Simulation summary

## Mg4Se3Te (P3m1), +1.6% uniaxial strain along [1-100]
GGA-PBEsol results
remark: without LO-TO splitting
highest optical phonon frequency at Γ: 314 cm^-1

## ZrSn3C4 (Pm), at 3 GPa
r2SCAN+rVV10 results
average DOS within approximately ±0.2 eV of the Fermi level: 0.274 states/eV per atom

## monoclinic La4PdCuO8 (C2/m, #12)
GGA-PBE results
average Cu-site bond length (6 nearest neighbors): 2.102 Å

## monoclinic Si3Ge5 (Cm, #8), +1% equibiaxial strain in (001)
LDA results
mean atomic volume: 21 A^3/atom